Calculated properties

## BiCuIO6 (C2/c)
r2SCAN results
net spin moment: 0.00 μB per atom

## neptunium iron cobalt phosphide (NpFeCoP2) (I-4m2)
r2SCAN results
net spin moment: 0.00 μB per atom

## antiperovskite Ce3InC
r2SCAN results
net spin moment: 0.51 μB per atom

## CsPuHBr6 (P1)
r2SCAN+rVV10 results
net spin moment: 0.00 μB per atom

## NpO2(SO4) (P2_1/c)
r2SCAN+U results
net spin moment: 0.12 μB per atom

## Zr4Fe2In5 intermetallic (P2/m)
r2SCAN results
net spin moment: 0.17 μB per atom

## K3Cr(OH)6 (R-3c)
r2SCAN+U results
net spin moment: 0.00 μB per atom

## Ba6Ti5S15F (C222_1)
r2SCAN results
net spin moment: 0.00 μB per atom

## Ti6IrBi2 intermetallic (P-62m)
r2SCAN results
net spin moment: 0.00 μB per atom

## YCoZn4 intermetallic (F-43m)
r2SCAN results
net spin moment: 0.00 μB per atom

## Mn6Ga3C2N (C2/m)
r2SCAN results
net spin moment: 0.00 μB per atom

## lanthanum technetium oxide (La2TcO6) (P2_1/c)
r2SCAN results
net spin moment: 0.11 μB per atom